Simulation summary

Within MN15-L, Pd_Si in 2H-carborundum (site fraction 1/24) is found to have a cell spin magnetic moment of 2 μ_B and a maximum atom-resolved spin moment of 0.557 μ_B.
Se_S in AgZn2MnS4 (I-42m) (site fraction 1/16) was studied in HSE, where its cell spin magnetic moment equals 16 μ_B and its maximum atom-resolved spin moment equals 4.088 μ_B.
Within GGA-PBEsol, a neutral As vacancy in RaAs2O6 (P-31m) (27-atom cell) is found to have a cell spin magnetic moment of 5 μ_B and a maximum atom-resolved spin moment of 0.569 μ_B.
Within HSE, Ru_V in Hf3Ti2VN6 (P3m1) (site fraction 1/4) is found to have a cell spin magnetic moment of 2.357 μ_B and a maximum atom-resolved spin moment of 1.230 μ_B.
Ni2B2ClF9 (P1) (close pair) was studied in GGA-PBEsol (remark: not the ground state), where its cell spin magnetic moment equals 8 μ_B, its maximum atom-resolved spin moment equals 1.697 μ_B and its defect–defect interaction energy (negative if attractive) equals 0.776 eV.
Within r2SCAN+D3(BJ)-ATM, Sn substituting for In in Li2InGaS4 (I-4) (1 in 4) (remark: doubtful: the moment doesn't fit the electron count, so bands are partly filled on this k-mesh) is found to have a cell spin magnetic moment of 0.873 μ_B and a maximum atom-resolved spin moment of 0.172 μ_B.
Within HSE, C_N in NaBa4B3N6 (Im-3m) (site fraction 1/12) is found to have a cell spin magnetic moment of 1 μ_B.
Within r²SCAN, Na substituting for V in VSe (Cmcm) (1 in 16) (remark: doubtful: the moment doesn't fit the electron count, so bands are partly filled on this k-mesh) is found to have a cell spin magnetic moment of 2.755 μ_B and a maximum atom-resolved spin moment of 2.513 μ_B.